MgRh3 (I4/mmm) by DFT-r2SCAN -> resistivity times mean free path along worst axis 11.3 ×10⁻¹⁶ Ω m²
orthorhombic Sc7In3 (Immm) by DFT-r2SCAN -> resistivity times mean free path along worst axis 47.0 ×10⁻¹⁶ Ω m², spin polarisation of current 22 %
orthorhombic Sr4PdGa3 (Pmm2) by DFT-r2SCAN -> resistivity times mean free path along worst axis 54.3 ×10⁻¹⁶ Ω m²
orthorhombic Hf2BC (Cmcm) by DFT-r2SCAN -> resistivity times mean free path along worst axis 24.8 ×10⁻¹⁶ Ω m²
tetragonal Ba5Au2Ga (I4/mcm) by DFT-r2SCAN -> resistivity times mean free path along worst axis 58.2 ×10⁻¹⁶ Ω m², spin polarisation of current -10 %
tetragonal Hf2V2Rh (I4/mmm) by DFT-r2SCAN -> resistivity times mean free path along worst axis 33.2 ×10⁻¹⁶ Ω m²
Zr6SiAs2 (P-62m) by DFT-r2SCAN -> resistivity times mean free path along worst axis 46.9 ×10⁻¹⁶ Ω m²
SrRhAs2 (Cmcm) by DFT-r2SCAN -> resistivity times mean free path along worst axis 46.4 ×10⁻¹⁶ Ω m²
tetragonal ZrRh4Zn2Ge (P4/mmm) by DFT-r2SCAN -> resistivity times mean free path along worst axis 38.7 ×10⁻¹⁶ Ω m²
Hf2Cr3Mn (C2/m) by DFT-r2SCAN -> resistivity times mean free path along worst axis 25.1 ×10⁻¹⁶ Ω m², spin polarisation of current 10 %
Mn2Ni4Zn2C (I4/mmm) by DFT-r2SCAN -> resistivity times mean free path along worst axis 36.4 ×10⁻¹⁶ Ω m²
tetragonal NbCuGa (I4/mmm) by DFT-r2SCAN -> resistivity times mean free path along worst axis 16.2 ×10⁻¹⁶ Ω m²